Computed values

At the r²SCAN level, geikielite (MgTiO₃) in #148 (remark: doubtful) shows an electron effective mass of 3.88 electron masses.